Simulation summary

With transition-state theory on HSE06-D3(BJ)//r2SCAN+rVV10, we obtain for the etch step (*NH)Si(CH3)3 + HF(g) → *NH2 + SiF(CH3)3(g) (HF breaking the last Si-N back bond) on single-silanol-terminated (101) surface of α-cristobalite SiO2 with a hydroxyl density of 4.9 nm⁻² (simulation box with 1.63 nm² in-plane area) (remark: r2SCAN+rVV10 missed its lab check on barriers; a higher saddle may lie on the way; the saddle covers only a later part of the step) a log₁₀ of the barrier-crossing rate (s⁻¹ per free site) from the gas phase at 250 °C and 1 Torr of 1.7, a log₁₀ of the barrier-crossing rate (s⁻¹ per free site) from the gas phase at 600 °C and 1 Torr of 1.6, a base-10 logarithm of the first-order rate constant in s⁻¹ for reaction of the adsorbed reactant at 25 °C of 0.8, a base-10 logarithm of the first-order rate constant in s⁻¹ for reaction of the adsorbed reactant at 250 °C of 5.9 and a base-10 logarithm of the first-order rate constant in s⁻¹ for reaction of the adsorbed reactant at 600 °C of 8.6.
Calculations on the reaction H2Se(g) → SeH* + H* (dissociative adsorption; SeH goes to the Ge adatom and H to the Ge rest atom) at an adatom and the nearest rest atom (bare Ge and bare Ge) on clean (111) surface of germanium in its 2×2 adatom reconstruction (slab model with a 1.66 nm² lateral cell) with transition-state theory on rev-vdW-DF2//r2SCAN+rVV10 (remark: r2SCAN+rVV10 missed its lab check on barriers) yield a log10 r (r in s⁻¹ per free site), from the gas phase at 1 Torr and 300 °C of 3.5, a log10 r (r in s⁻¹ per free site), from the gas phase at 1 Torr and 400 °C of 3.2, a log10 r (r in s⁻¹ per free site), from the gas phase at 1 Torr and 500 °C of 3.1, a log₁₀ of the first-order rate constant for reaction from the adsorbed state, in s⁻¹, at 300 °C of 10.5, a log₁₀ of the first-order rate constant for reaction from the adsorbed state, in s⁻¹, at 400 °C of 10.5 and a log₁₀ of the first-order rate constant for reaction from the adsorbed state, in s⁻¹, at 500 °C of 10.5.
Calculations on the etch step (*Si)2(*SiCl)Si• + PF5(g) → (*Si)2(*SiCl)SiF + PF4(g) (the dangling bond taking F from PF5) on Cl-Si(100) surface (2×1, 1 Cl on each dimer atom) (simulation box with 1.18 nm² in-plane area) with transition-state theory on HSE06-D3(BJ)//r2SCAN+rVV10 with a ωB97M-V cluster correction (remark: r2SCAN+rVV10 missed its lab check on barriers; semilocal DFT tends to lower or remove radicals' barriers) yield a log₁₀ of the barrier-crossing rate (s⁻¹ per free site) from the gas phase at 25 °C and 1 Torr of -14.4, a log₁₀ of the barrier-crossing rate (s⁻¹ per free site) from the gas phase at 250 °C and 1 Torr of -7.0, a log₁₀ of the barrier-crossing rate (s⁻¹ per free site) from the gas phase at 600 °C and 1 Torr of -2.8, a base-10 logarithm of the first-order rate constant in s⁻¹ for reaction of the adsorbed reactant at 25 °C of -7.1, a base-10 logarithm of the first-order rate constant in s⁻¹ for reaction of the adsorbed reactant at 250 °C of 1.6 and a base-10 logarithm of the first-order rate constant in s⁻¹ for reaction of the adsorbed reactant at 600 °C of 6.2.